At the DFT-HSE06 level, Sc₃PdO (space group I4/mcm) (remark: doubtful: it includes the strain energy of another functional's geometry) shows a formation enthalpy of -1.73 eV per atom.